{"compound": "LiZr2Te3", "space_group": "P63/mmc", "system": "(0001) surface, another cut", "method": "r2SCAN+rVV10", "surface formation energy [J/m²]": 0.70}
{"compound": "orthorhombic CsBa4Pt5", "space_group": "Cmcm, No. 63", "system": "(010) facet", "method": "PBE", "surface formation energy [J/m²]": 0.13}
{"compound": "cesium silver bismuth chloride double perovskite", "space_group": "Fm-3m, No. 225", "system": "(110) facet", "method": "vdW-DF3-opt2", "surface formation energy [J/m²]": 0.27}
{"compound": "trigonal K2Pd7Sb2", "space_group": "P321, No. 150", "system": "(0001) facet", "method": "r2SCAN+rVV10", "surface formation energy [J/m²]": 0.17}
{"compound": "orthorhombic BaNiGa2", "space_group": "Cmcm, No. 63", "system": "(001) facet, treated as non-magnetic", "method": "r2SCAN", "surface formation energy [J/m²]": 0.88}
{"compound": "tetragonal BaCo2Ge2", "space_group": "I4/mmm, No. 139", "system": "(001) facet, treated as non-magnetic", "method": "r2SCAN", "surface formation energy [J/m²]": 0.84}
{"compound": "orthorhombic CaAcPtGe", "space_group": "Amm2, No. 38", "system": "(013) facet", "method": "r2SCAN", "surface formation energy [J/m²]": 0.93}
{"compound": "Ti2Ir", "space_group": "I4/mmm", "system": "(110) surface", "method": "PBE", "surface formation energy [J/m²]": 2.13}
{"compound": "tetragonal LaGaSi", "space_group": "I41md, No. 109", "system": "(112) facet", "method": "r2SCAN", "surface formation energy [J/m²]": 0.92}
{"compound": "cubic ScPd2Tl", "space_group": "Fm-3m, No. 225", "system": "(110) facet", "method": "r2SCAN+rVV10", "surface formation energy [J/m²]": 1.36}
{"compound": "CsCaPd4As4", "space_group": "P4/mmm", "system": "(001) surface", "method": "PBE", "surface formation energy [J/m²]": 0.24}
{"compound": "rhombohedral HfPt3", "space_group": "R-3m, No. 166", "system": "(10-11) facet", "method": "r2SCAN", "surface formation energy [J/m²]": 2.18}
{"compound": "WC-type ruthenium monoboride", "system": "(11-20) facet", "method": "r2SCAN", "surface formation energy [J/m²]": 3.12}
{"compound": "tetragonal PbOF", "space_group": "P-4m2, No. 115", "system": "(110) facet", "method": "r2SCAN", "remark": "perhaps lowered by a distortion", "surface formation energy [J/m²]": 0.20}
{"compound": "chalcopyrite NaPN2", "space_group": "I-42d", "system": "(100) surface", "method": "r2SCAN", "surface formation energy [J/m²]": 1.76}
{"compound": "cubic AcIr2", "space_group": "Fd-3m, No. 227", "system": "(111) facet", "method": "PBE", "surface formation energy [J/m²]": 1.40}
{"compound": "rhombohedral RbTh3As4", "space_group": "R-3m, No. 166", "system": "(0001) facet", "method": "PBE", "surface formation energy [J/m²]": 0.40}
{"compound": "orthorhombic BaLuSnS", "space_group": "Cmcm, No. 63", "system": "(010) facet", "method": "r2SCAN", "surface formation energy [J/m²]": 0.34}
{"compound": "monoclinic LuTeBr", "space_group": "P21/m, No. 11", "system": "(001) facet", "method": "r2SCAN+D4", "surface formation energy [J/m²]": 0.07}
{"compound": "tetragonal WPt", "space_group": "P4/mmm, No. 123", "system": "(100) facet", "method": "PBE", "surface formation energy [J/m²]": 2.45}
{"compound": "CoAl3O6", "space_group": "R3", "system": "(01-12) surface, no spin", "method": "r2SCAN", "surface formation energy [J/m²]": 1.92}
{"compound": "rhombohedral ordered Nd2Hf0.5Ti1.5O7", "space_group": "R-3m, No. 166", "system": "(21-31) facet", "method": "r2SCAN", "surface formation energy [J/m²]": 1.19}
{"compound": "WC-type zirconium monosulfide", "system": "(10-10) facet", "method": "r2SCAN", "surface formation energy [J/m²]": 1.63}
{"compound": "FeB-type LaCu", "system": "(101) facet", "method": "r2SCAN", "surface formation energy [J/m²]": 0.91}